DFT results

Formula, Space group, Case, Functional, Remark, Result
O2* dissociation to 2 O* on Ru(10-15) + 1.2 dmpd/nm², -, "1.69 nm² cell, dmpd: 2,4-dimethylpentadienyl", optB88-vdW//rev-vdW-DF2, the same calculation in rev-vdW-DF2 missed its lab check on clean surfaces' barriers; an adsorbed state may be short-lived; it may split as it lands, "ETS − EIS, with the adsorbed reactant as initial state 0.01 eV"
hexagonal MoTe2, -, "Ta(i) defect, with the pure elements as reservoirs", rev-vdW-DF2 with HSE06 band edges, a lower state may be missing; not converged with the cell's size; not checked against measurements, defect formation energy at mid-gap 1.86 eV; defect charge state q (EF at midgap) 0.00 e
C-type Y2O3, -, "Zr(Y) defect, charge 0, spin 1/2, on the Y site with 6 O at a mean 2.28 Å, about C3 symmetry", r²SCAN on HSE06 geometries, -, total net spin on oxygen atoms 0.36 electrons; total net spin on yttrium atoms 0.19 electrons; total net spin on zirconium atoms 0.45 electrons
clean rhodium (111) surface, -, "ordered monolayer of the phosphonic acid C12H27O3P (R-PO(OH)2 → RPO3* + H2, R = dodecyl), 4.02 molecules per nm², 1 per cell", rev-vdW-DF2, this kind of calculation missed its lab check; such changes were mostly too negative, ΔΦ -1.13 eV
α-cristobalite SiO2(101) with 4.9 single silanols per nm², -, "O atom (in C9H17N2O3Ti; bonded to C and O) of the adsorbed product of the step O-Ti(C5H5)(NMe2)2* + O3 → O-Ti(NMe2)2(C5H5O3)* (earlier: TiCp(NMe2)3 binds at O-H and loses NMe2 as HNMe2), coverage 0.61 per nm²", r²SCAN+rVV10, the product may have lower forms, O–C bond length 1.44 Å; O–O bond length 1.45 Å; vertical offset Δz from the highest non-H atom of the pre-adsorption surface 2.1 Å
monoclinic ZrO2, -, "C(O) defect, on the O site with 4 Zr neighbours at a mean 2.21 Å, net spin 1 μB at charge -1 and 0 μB at charge -2", r²SCAN, one charge is never the lowest (negative U); this method missed its lab check, ε(1-/2-) − Ev 2.10 eV; Ec − ε(1-/2-) 2.05 eV
NbSi2, P6222, "suspended (10-11)-oriented film, 0.78 nm in thickness,, 20 atomic layers, both faces Si-terminated and cut 0.67 Å above the next Si layer, 300 K, current along [1-210], by projection on atomic spheres", r²SCAN, partly reconstructed from the ideal cut, fraction of the ballistic conductance carried by layer 13 from the top (Si) 0.9 %; fraction of the ballistic conductance carried by layer 14 from the top (Nb) 12.3 %; fraction of the ballistic conductance carried by layer 15 from the top (Nb) 16.6 %; fraction of the ballistic conductance carried by layer 16 from the top (Nb) 9.7 %; fraction of the ballistic conductance carried by layer 17 from the top (Si) 1.0 %; fraction of the ballistic conductance carried by layer 18 from the top (Si) 1.3 %
a-InZnO (In:Zn = 2:1), -, O vacancy holding two H (charge +2), r²SCAN, not checked against measurements; a learned potential made the glass; with the core hole its sign may differ; some sites include a lasting rearrangement of the glass, "site-to-site 1σ variation in the initial-state O 1s CLS for 8 sites, each an average over O within 4 Å of the defect other than hydroxyl O, relative to the same atoms without the defect 0.05 eV"
"Si0.5Ge0.5(100)-(2×1), with one F on each dimer atom", -, "etch step F(g) → F (on its neighbour Si), with none of the surface's bonds parted, though Ge-Si is stretched to 3.0 Å (the first reaction of F• near the Si-Si back bond of (*GeF)(*Si)2SiF), near the site: one Si atom starts bonded to Si at 2.35, Ge at 2.39, Ge at 2.40, Ge at 2.40 Å, 1.22 nm² cell", HSE06-D3(BJ)//r²SCAN+rVV10, not checked against measurements; its electronic state is in doubt; one random arrangement of the alloy, reaction energy relative to the separated reactants -3.20 eV
one iridium atom incorporated on the cobalt sublattice of CoSi at 0.9 Å below the Co/Si-terminated (100) face, -, -, RPBE on rescaled rev-vdW-DF2 geometries, the same calculation in rev-vdW-DF2 missed its lab check on pure metals; the clean slab may be magnetic, "energy to replace one cobalt atom with iridium, using solid iridium and ferromagnetic solid cobalt as reservoirs -0.32 eV"
bare Mo(110) surface, -, "C atom (bonded to O and 2 C, and to Mo of the surface; C-O 1.42 Å, C-C 1.47 to 1.51 Å, C-surface Mo 2.36 Å; one of 2 alike) of intact adsorbed Ru(acac)3, coverage 0.65 per nm²", r²SCAN ΔSCF on r²SCAN+rVV10 geometries, "not checked against measurements; partly dissociated, with a bond stretched by over 18%; at best metastable, as a reacted form is lower", "EB(C 1s) + Φ(adsorbate-free surface) − EB(C 1s of C bonded to 4 H in gas-phase CH4) -0.78 eV; carbon 1s chemical shift (initial-state part, relative to carbon bonded to 4 H in CH4 vapour, after adding the work function of the surface without adsorbates) 3.71 eV; final-state (FS) term of the C 1s CLS (ref. C bound to 4 H in CH4 gas, adsorbate-free surface WF added) -4.49 eV"
a shorted capacitor of wurtzite AlN (0001) between Pt(111) electrodes, -, "8 cation planes thick, fcc Pt strained to fit the film, abrupt single-domain model, with 2/3 N added for each outermost cation at its top interface", LDA on r²SCAN+rVV10 geometries, "not checked against measurements; an electrode reconstructed; such voltages were far off in lab checks, mostly with the wrong sign", built-in potential at zero displacement field (top minus bottom electron barrier) 0.05 V
nitrided SiO2 film on the Si(001) substrate, -, Si atom (bonded to 3 O at 1.61 to 1.62 Å and 1 Cl at 2.00 Å; bonded to the added Cl; 5.6 Å into the amorphous SiO2 from the other interface) at a Si dangling bond (backed by three O) with added Cl (charge 0; 5.7 Å into the amorphous SiO2 from the interface) in a stack, r²SCAN ΔSCF on HSE06 geometries, atoms' shifts narrowly missed their lab check; one small model of the interface; the frozen core made Si's shifts 12% too large in test molecules; includes this model's interface dipole, Si 2p CLS vs. the average BE inside defect-free Si 4.32 eV
H-terminated Si(100)-(2×1) (one H per dimer atom), -, "etch step (*Si)2(*SiH)Si• + SF4(g) → (*Si)2(*SiH)SiF + SF3(g) (the dangling bond taking F from SF4), 1.18 nm² cell", r²SCAN+rVV10, a structure isn't fully relaxed, product Si-F bond length (new bond) 1.62 Å
surface reaction MoN(PF3)3(ads) → MoN(PF3)2(ads) + PF3(ads) on Mo/N-terminated β-Mo2N(001), -, -, rev-vdW-DF2, this method missed its lab check; the program warned about an electronic state, "ETS − EIS, with the adsorbed reactant as initial state 0.69 eV"
regular silicon–oxygen bond near the interface of SiO2 on Si0.75Ge0.25(001) strained to silicon, -, "0.8 Å into the amorphous SiO2 from interface 1, total charge 0, reaction: Si-O + H2O → Si-OH + H-O", HISS + transition-state theory with a kT/h prefactor, one path at one site in one model; the bonds that change differ from those named; not checked against measurements, log10(kf/s⁻¹) with zero-point energy correction at 125 °C -13.7; log10(kf/s⁻¹) with zero-point energy correction at 400 °C -2.6; common logarithm of the zero-point-corrected back-reaction rate in s⁻¹ at 125 °C 7.3; common logarithm of the zero-point-corrected back-reaction rate in s⁻¹ at 400 °C 9.9
aqueous-phase peracetic acid oxidation of the Si-Ge bond in a Si(OH)3-Ge(GeH3)3 cluster representing SiGe, -, "3 further explicit waters, etchant at 1 mol/L, multistep oxidation", ωB97M-V/SMD//B3LYP-D4, this method missed its lab check; the change with temperature is unreliable; ωB97M-V's barriers for Ge and SiGe are far above those from measured etch rates, Δ‡G at 80 °C (greatest increase from the reactants or any preceding local minimum) 80.4 kJ mol⁻¹; log10 of the Eyring rate constant per bond (s⁻¹) at 80 °C and 1 M etchant 1.0
Ni2Al3, P-3m1, "vacancy-assisted molybdenum migration, on Ni's site, paired with a vacancy of Ni", PBEsol on r²SCAN geometries, not checked against measurements; an upper bound; activation energies built on it missed their lab check, barrier to migration parallel to the (001) plane 2.47 eV; upper bound on the 3D migration barrier 3.21 eV; energy of the highest solute–vacancy exchange transition state above the lowest-energy solute–vacancy pair 2.02 eV
amorphous In-Ga-Zn oxide (In:Ga:Zn = 4:1:1), -, "O atom (bonded to 2 In and 2 Zn at 2.07 to 2.15 Å), defect-free, quenched sample 7", HSE06 on r²SCAN geometries, such values missed their lab check; a learned potential made the glass, ¹⁷O quadrupole coupling C_Q (eQV_zz/h) -2.11 MHz
a-InZnO (In:Zn = 5:1), -, "In atom (with a share of the trapped electrons; neighbours O at 2.14, 2.18, 2.26 and 2.28 Å; nearest metal In at 2.90 Å; 1.95 Å from the defect) at an O vacancy (charge 0; the missing O was bonded to 4 In; nearest metals In at 1.9 Å, In at 1.9 Å, In at 2.3 Å, In at 2.4 Å and In at 3.8 Å)", LAK ΔSCF on r²SCAN geometries, not checked against measurements; a learned potential made the glass; it may ionize in a larger cell, XPS chemical shift ΔEb of the In 3d level relative to its mean in the defect-free film -0.12 eV
amorphous HfO2 with 6.7 OH groups/nm², -, "Cl atom (bonded to Si; one of 3 alike) of intact adsorbed Si2Cl6, coverage 0.84 per nm²", r²SCAN ΔSCF on r²SCAN+rVV10 geometries, "not checked against measurements; one small patch, and a learned potential made the glass; at best metastable, as a reacted form is lower", "Cl 2p3/2 core-electron binding energy shift (ΔCEBE) relative to Cl bound to Si in an isolated Si2Cl6 molecule -2.59 eV; initial-state contribution to the Cl 2p3/2 core-level shift relative to Cl bonded to Si in gas-phase Si2Cl6 -1.77 eV; Cl 2p3/2 core-level shift minus its initial-state part, relative to Cl bonded to Si in gas-phase Si2Cl6 -0.82 eV"
"antipolar orthorhombic (Pbca) HfO2 doped with 6.25 cat.% In, charge-compensated by oxygen vacancies on 1.56% of the O sites", -, "clamped to the polar phase's (111) plane at -2% biaxial strain, in its own lowest orientation, one quasi-random Hf30In2O63 cell", r²SCAN+rVV10, not checked against measurements, "min(apc, bpc, cpc) 4.970 Å; intermediate pseudocubic lattice constant 5.012 Å; longest cell edge in the pseudocubic setting 5.189 Å"
alpha-Al2O3, R-3c, "Te on O's site, net spin 1 μB at charge +1 and 0 μB at charge 0", HSE06, "such barriers missed their lab check, and real ones can be far lower", "classical barrier for electron capture at charge state +1 (configuration-coordinate diagram) 1.68 eV; Marcus electron-capture barrier, q = +1 1.77 eV; Marcus activation energy for hole capture by the defect in charge state 0 1.02 eV"
ordered In0.5Ga0.5As, -, "In recoil, CuAu-ordered zinc blende structure, bonded to 4 As, 144-atom cell at 0 K, kicked about 3° off [-1-1-1], 67° from pointing at a bonded neighbour, on a line that passes 2.1 Å from the As atom 4.3 Å ahead", r²SCAN molecular dynamics, "may be off, as a trajectory didn't conserve energy well", maximum excursion d_max of the primary knock-on atom (PKA) following a recoil of 9.09 eV 5.20 Å